Calculated properties

Calculations on Na interstitial near the amorphous Al₂O₃/amorphous InGa₃Zn₂O₈ interface (1.5 Å into the amorphous InGa3Zn2O8 from interface 2, bonded to 5 O + 1 Zn at charge +1) with DFT (r2SCAN) (remark: one site in one model; shallow levels aren't counted; includes a wider rearrangement of the stack; the defect moves or rebonds away from this site) yield an only stable charge state within the gap of amorphous InGa₃Zn₂O₈ of 1 e.